With r2SCAN+rVV10, we obtain for a surface Hf atom (bonded to 6 O and H; 2.0 Å below the adsorbate-free surface's top heavy atom) beside the adsorbed product of the step O-H* + SiH3(NiPr2) → O-SiH3* + HNiPr2 on hydroxylated monoclinic HfO2(-111), with 2.3 terminal OH, 2.3 bridging OH and 2.3 H2O per nm² (coverage 0.76 per nm²) (remark: the product may have lower forms) a shortest bond length Hf-O of 2.01 Å, a longest bond length Hf-O of 2.19 Å and a bond length Hf-H of 2.27 Å.